Formula & Symmetry & Functional & Result \\
\hline
Cs2AgCuBr4Cl2 & I4/mmm & r2SCAN+U+rVV10 & electrons per atom (filled shells, Br 4p) 5.5; band centre from the Fermi level (filled shells, Br 4p) -2.10 eV; electrons per atom (filled shells, Cl 3p) 5.6; band centre from the Fermi level (filled shells, Cl 3p) -2.03 eV \\
CsCl-type TcTi & - & r2SCAN & electrons per atom (filled shells, Ti 3d) 2.9; band centre from the Fermi level (filled shells, Ti 3d) -1.77 eV; electrons per atom (filled shells, Tc 4d) 6.3; band centre from the Fermi level (filled shells, Tc 4d) -1.97 eV \\
Co$_3$VTi$_2$ & #123 & r2SCAN & electrons per atom (filled shells, Ti 3d) 3.0; band centre from the Fermi level (filled shells, Ti 3d) -2.37 eV; electrons per atom (filled shells, V 3d) 4.0; band centre from the Fermi level (filled shells, V 3d) -1.85 eV; electrons per atom (filled shells, Co 3d) 7.8; band centre from the Fermi level (filled shells, Co 3d) -2.57 eV \\
Zr6CoSn2 & P-62m & r2SCAN & electrons per atom (filled shells, Sn 5p) 3.0; band centre from the Fermi level (filled shells, Sn 5p) -2.66 eV \\
WRb$_2$ClF$_6$ & #1 & r2SCAN+U & electrons per atom (filled shells, F 2p) 5.5; band centre from the valence band top (filled shells, F 2p) -5.02 eV \\
Sn$_2$Mg$_3$Ba & #12 & r2SCAN & electrons per atom (filled shells, Ba 5p) 6.0; band centre from the Fermi level (filled shells, Ba 5p) -14.30 eV; electrons per atom (filled shells, Sn 5s) 1.7; band centre from the Fermi level (filled shells, Sn 5s) -7.51 eV; electrons per atom (filled shells, Sn 5p) 4.2; band centre from the Fermi level (filled shells, Sn 5p) -2.27 eV \\
C2H8N10O4 & P21/c & r2SCAN+rVV10 & electrons per atom (filled shells, N 2p) 3.0; band centre from the valence band top (filled shells, N 2p) -5.13 eV \\
AuNi$_2$La$_4$ & #9 & r2SCAN & electrons per atom (filled shells, La 5d) 2.3; band centre from the Fermi level (filled shells, La 5d) -1.71 eV; electrons per atom (filled shells, La 4f) 0.2; band centre from the Fermi level (filled shells, La 4f) -1.52 eV; electrons per atom (filled shells, Ni 3d) 8.8; band centre from the Fermi level (filled shells, Ni 3d) -2.03 eV \\
PtLa$_2$Ge$_3$ & #69 & r2SCAN & electrons per atom (filled shells, La 5d) 2.1; band centre from the Fermi level (filled shells, La 5d) -2.48 eV; electrons per atom (filled shells, La 4f) 0.2; band centre from the Fermi level (filled shells, La 4f) -2.01 eV; electrons per atom (filled shells, Pt 5d) 9.0; band centre from the Fermi level (filled shells, Pt 5d) -3.72 eV \\
Y2Rh5Ge2Bi & P4/mbm & r2SCAN & electrons per atom (filled shells, Y 4d) 2.0; band centre from the Fermi level (filled shells, Y 4d) -3.19 eV; electrons per atom (filled shells, Rh 4d) 8.4; band centre from the Fermi level (filled shells, Rh 4d) -2.89 eV; electrons per atom (filled shells, Ge 4s) 1.3; band centre from the Fermi level (filled shells, Ge 4s) -10.25 eV \\
C36H20Fe4O12P2S2 & P-1 & r2SCAN+rVV10 & electrons per atom (filled shells, Fe 3d) 6.9; band centre from the valence band top (filled shells, Fe 3d) -1.83 eV; electrons per atom (filled shells, H 1s) 0.7; band centre from the valence band top (filled shells, H 1s) -5.62 eV; electrons per atom (filled shells, C 2p) 2.7; band centre from the valence band top (filled shells, C 2p) -4.84 eV \\
Ti6RuSn2 & P-62m & r2SCAN & electrons per atom (filled shells, Sn 5p) 3.2; band centre from the Fermi level (filled shells, Sn 5p) -3.09 eV \\
MoB2O6 & C2 & r2SCAN & electrons per atom (filled shells, Mo 4d) 3.4; band centre from the valence band top (filled shells, Mo 4d) -4.73 eV; electrons per atom (filled shells, B 2p) 1.0; band centre from the valence band top (filled shells, B 2p) -5.65 eV; electrons per atom (filled shells, O 2p) 4.8; band centre from the valence band top (filled shells, O 2p) -3.08 eV \\
C$_{12}$H$_{20}$OS$_4$ & #2 & r2SCAN+rVV10 & electrons per atom (filled shells, S 3p) 3.6; band centre from the valence band top (filled shells, S 3p) -3.37 eV \\
LaPdAl4Ge2 & R-3m & r2SCAN & electrons per atom (filled shells, Al 3p) 2.0; band centre from the Fermi level (filled shells, Al 3p) -3.81 eV; electrons per atom (filled shells, Ge 4s) 1.3; band centre from the Fermi level (filled shells, Ge 4s) -8.79 eV; electrons per atom (filled shells, Ge 4p) 3.1; band centre from the Fermi level (filled shells, Ge 4p) -2.84 eV \\
BaMgRuP & P4/nmm & r2SCAN+rVV10 & electrons per atom (filled shells, Ba 5p) 6.0; band centre from the Fermi level (filled shells, Ba 5p) -14.08 eV; electrons per atom (filled shells, Ru 4d) 7.6; band centre from the Fermi level (filled shells, Ru 4d) -2.84 eV; electrons per atom (filled shells, P 3p) 3.8; band centre from the Fermi level (filled shells, P 3p) -4.25 eV \\
Hf6PtAu & Pm-3 & r2SCAN & electrons per atom (filled shells, Hf 5d) 3.1; band centre from the Fermi level (filled shells, Hf 5d) -1.58 eV; electrons per atom (filled shells, Pt 5d) 8.8; band centre from the Fermi level (filled shells, Pt 5d) -3.74 eV; electrons per atom (filled shells, Au 5d) 9.4; band centre from the Fermi level (filled shells, Au 5d) -5.41 eV \\
BiCaRbBr$_6$ & #149 & r2SCAN+rVV10 & electrons per atom (filled shells, Rb 4p) 6.0; band centre from the valence band top (filled shells, Rb 4p) -9.06 eV; electrons per atom (filled shells, Bi 6s) 2.0; band centre from the valence band top (filled shells, Bi 6s) -9.10 eV; electrons per atom (filled shells, Bi 6p) 2.0; electrons per atom (filled shells, Br 4p) 5.6 \\
EuPb$_2$I$_6$ & #166 & r2SCAN+rVV10 & electrons per atom (filled shells, Pb 6s) 2.0; band centre from the valence band top (filled shells, Pb 6s) -9.05 eV; electrons per atom (filled shells, Pb 6p) 1.6; electrons per atom (filled shells, Eu 5d) 1.3; electrons per atom (filled shells, Eu 4f) 7.0; band centre from the valence band top (filled shells, Eu 4f) -0.13 eV \\
Al$_4$RhLaSi$_2$ & #123 & r2SCAN & electrons per atom (filled shells, La 5d) 2.2; band centre from the Fermi level (filled shells, La 5d) -3.19 eV; electrons per atom (filled shells, La 4f) 0.2; band centre from the Fermi level (filled shells, La 4f) -1.45 eV; electrons per atom (filled shells, Rh 4d) 8.5; band centre from the Fermi level (filled shells, Rh 4d) -3.42 eV \\
PbTlBr$_3$ & #161 & r2SCAN+rVV10 & electrons per atom (filled shells, Br 4p) 5.4; band centre from the valence band top (filled shells, Br 4p) -1.88 eV \\
Sn$_3$Pd$_4$MgLa$_2$ & #115 & r2SCAN & electrons per atom (filled shells, Sn 5s) 1.4; band centre from the Fermi level (filled shells, Sn 5s) -7.70 eV; electrons per atom (filled shells, Sn 5p) 2.9; band centre from the Fermi level (filled shells, Sn 5p) -2.66 eV \\
SrZrP$_2$O$_8$ & #12 & r2SCAN & electrons per atom (filled shells, Zr 4d) 1.7; band centre from the valence band top (filled shells, Zr 4d) -4.04 eV; electrons per atom (filled shells, P 3p) 1.0; band centre from the valence band top (filled shells, P 3p) -4.85 eV; electrons per atom (filled shells, O 2p) 5.0; band centre from the valence band top (filled shells, O 2p) -2.61 eV \\
Pd$_2$YCaSi$_4$ & #38 & r2SCAN & electrons per atom (filled shells, Y 4d) 2.1; band centre from the Fermi level (filled shells, Y 4d) -2.66 eV; electrons per atom (filled shells, Pd 4d) 9.3; band centre from the Fermi level (filled shells, Pd 4d) -4.42 eV; electrons per atom (filled shells, Si 3p) 3.0; band centre from the Fermi level (filled shells, Si 3p) -3.55 eV \\